- Zr6Ti4CuAg [I4/mmm]: GGA-PBEsol (remark: without LO-TO splitting) maximum zone-center phonon frequency (no LO-TO splitting) 230 cm-1
- ScAt₃ [No. 63]: PET-MAD-S 1.6+D3(BJ) (machine-learned potential) (remark: doubtful: it relaxed to a cell whose proportions differ from the given one's by over 8%; without LO-TO splitting) maximum zone-center phonon frequency (no LO-TO splitting) 231 cm-1
- BaTaP₂ [No. 166]: r²SCAN (remark: without LO-TO splitting) maximum zone-center phonon frequency (no LO-TO splitting) 358 cm-1
- MgNbCo₂ [No. 123], at the lattice parameters of MgNbPt₂: r²SCAN (remark: without LO-TO splitting) maximum zone-center phonon frequency (no LO-TO splitting) 196 cm-1
- Ge₃H₁₂GaN [No. 160]: vdW-DF2 (remark: without LO-TO splitting) maximum zone-center phonon frequency (no LO-TO splitting) 2106 cm-1
- Al2PSb [R3m], -4.5% biaxial strain in the (10-10) plane: r²SCAN (remark: without LO-TO splitting) maximum zone-center phonon frequency (no LO-TO splitting) 460 cm-1
- AuCu I, under uniaxial strain of -2.4% in the [001] direction, other dimensions fixed: PET-OMat-S (machine-learned potential) (remark: without LO-TO splitting) maximum zone-center phonon frequency (no LO-TO splitting) 200 cm-1
- LiVCoAl [No. 216], +1.2% equibiaxial strain in (001): vdW-DF-cx (remark: without LO-TO splitting) maximum zone-center phonon frequency (no LO-TO splitting) 507 cm-1
- tin monotelluride [No. 62], -1% equibiaxial strain in (100): r2SCAN+rVV10 (remark: without LO-TO splitting) maximum zone-center phonon frequency (no LO-TO splitting) 146 cm-1
- Sr₂GaAuN [No. 123]: PET-OMat-S (machine-learned potential) (remark: without LO-TO splitting) maximum zone-center phonon frequency (no LO-TO splitting) 374 cm-1
- W₂TiS₅Te [No. 8]: GFN1-xTB (tight binding) (remark: without LO-TO splitting) maximum zone-center phonon frequency (no LO-TO splitting) 421 cm-1
- ordered Mg₀.₂Zn₀.₈Te [No. 82]: PET-OMAD-S (machine-learned potential) (remark: without LO-TO splitting) maximum zone-center phonon frequency (no LO-TO splitting) 255 cm-1
- ScGeIO₆ [No. 149], at the lattice parameters of ScPbIO₆: MACE-MPA-0 (machine-learned potential) (remark: without LO-TO splitting) maximum zone-center phonon frequency (no LO-TO splitting) 625 cm-1
- HfVN2 [I41/amd]: SevenNet-0 (machine-learned potential) (remark: not the ground state; without LO-TO splitting) maximum zone-center phonon frequency (no LO-TO splitting) 426 cm-1
- V₂Cu [No. 69]: HSE (remark: without LO-TO splitting) maximum zone-center phonon frequency (no LO-TO splitting) 324 cm-1
- CdAlSbSe [No. 160]: r²SCAN (remark: without LO-TO splitting) maximum zone-center phonon frequency (no LO-TO splitting) 341 cm-1